DFT results

crystal, symmetry, case, method, result
Rb6Si2O7, P21/c, at 300 K, r2SCAN, median mean free path Λ of thermal energy carriers 11 nm
CrCu6O8, "Pm-3, #200", 600 K, r²SCAN+U, median mean free path Λ of thermal energy carriers 30 nm; v_median of heat-carrying phonons 4.3 km s⁻¹; median phonon lifetime (heat-carrying modes) 6.2 ps
SrN, "C2/m, #12", 300 K, r2SCAN, median mean free path Λ of thermal energy carriers 24 nm; median phonon lifetime (heat-carrying modes) 9.8 ps
SrCu3Sn4O12, Im-3, at 300 K, r2SCAN, median mean free path Λ of thermal energy carriers 97 nm; v_median of heat-carrying phonons 3.5 km s⁻¹; median phonon lifetime (heat-carrying modes) 21 ps
Gd(SO4)(OH), P21/c, at 300 K, r2SCAN, median mean free path Λ of thermal energy carriers 15 nm
skutterudite IrAs3, -, 300 K, r2SCAN, median mean free path Λ of thermal energy carriers 190 nm; v_median of heat-carrying phonons 3.0 km s⁻¹; median phonon lifetime (heat-carrying modes) 57 ps
LaH6P3O6, "P-1, #2", 300 K, r2SCAN, median mean free path Λ of thermal energy carriers 22 nm; median phonon lifetime (heat-carrying modes) 8.2 ps
Ca2SiF8, C2/m, at 300 K, r2SCAN, median mean free path Λ of thermal energy carriers 7.4 nm